Calculated properties

Crystal	Symmetry	System	Method	Remark	Isotropic ¹¹⁹Sn hyperfine coupling a [MHz]	Axial ¹¹⁹Sn hyperfine coupling b (A∥ = a + 2b) [MHz]
rutile SnO₂	#136	V_Sn–Ta_Sn pair, charge -2, spin 1/2, about C1 symmetry, nucleus: Sn with 6 O at 2.05 to 2.08 Å, 3.98 Å from the atom with the most spin	PBEsol on HSE06 geometries	the isotropic part lacks core polarization	34.4	-0.28